PBEsol on r2SCAN+rVV10 geometries gives a free-standing (100) slab of cubic (Fm-3m) HfO2 with 4 cation layers (clean slab) (remark: not checked against measurements) a bulk energy of the parent phase with respect to monoclinic P21/c bulk of 203.4 meV per cation.

one-shot HSE06 on r2SCAN+rVV10 orbitals and geometries predicts that an isolated slab with 8 metal-atom layers built from bulk ferroelectric Pca21 ZrO2 in the (011) orientation (polar direction c, surface excess of 3 O per 38 Å² on each side, as peroxo species) (remark: not checked against measurements) has a bulk energy of the parent phase with respect to monoclinic P21/c bulk of 62.4 meV per cation.

HSE06 on r2SCAN+rVV10 geometries gives a free-standing (110) film of 6 cation layers cut from tetragonal (P42/nmc) Hf0.5Zr0.5O2 (indexed on a 3.6 × 3.6 × 5.2 Å cell, Hf and Zr in alternate planes, with 1 HCl taken up on each face per 26 Å² cell) (remark: not checked against measurements) a bulk energy of the parent phase with respect to monoclinic P21/c bulk of 124.8 meV per cation.